* Zr5In (space group Cmmm), (010) surface, 20.4 Å film: DFT-PBEsol E_vac − E_F 4.0 eV
* ScCaB4 (11-20) surface (space group P6/mmm, no. 191), thickness t = 7.9 Å: DFT (LDA) E_vac − E_F 3.5 eV
* Ba2CuZn (space group P63/mmc), (10-10) surface, 7.7 Å film: DFT-r2SCAN (remark: doubtful: the k-mesh, or the interpolation on it, may be too coarse) E_vac − E_F 2.6 eV
* Al5Ni2Rh2Ir (11-20) surface (space group R3m, no. 160), thickness t = 4.2 Å: DFT-r2SCAN E_vac − E_F 4.9 eV
* Zn3NiRh2 (10-10) surface (space group P-3m1, no. 164), thickness t = 7.2 Å: DFT-PBEsol E_vac − E_F 4.7 eV
* MnSeTe (space group P3m1, no. 156), two-dimensional (2D) nanosheet, 2-layer: DFT-HSE06 (remark: doubtful) E_vac − E_F 4.9 eV
* Al2NiRu2 (110) surface (space group I4mm, no. 107), thickness t = 6.2 Å: optB86b-vdW E_vac − E_F 5.0 eV
* PtBa6As2 (010) surface (space group C2/m, no. 12), thickness t = 6.9 Å: DFT-r2SCAN E_vac − E_F 2.2 eV
* ScPtSn, (10-10) film, about 8 Å thick, with Pd for the outermost Pt: TM E_vac − E_F 4.6 eV
* ordered Ta1.5Nb1.5Pt (10-10) surface (space group R32, no. 155), thickness t = 4.2 Å: DFT-PBEsol E_vac − E_F 4.1 eV
* Pt8Al, (100) film, about 8 Å thick ({110} on the underlying cubic axes): rev-vdW-DF2 E_vac − E_F 5.5 eV
* In2Co (100) surface (space group Fddd, no. 70), thickness t = 6.4 Å: DFT-r2SCAN E_vac − E_F 4.0 eV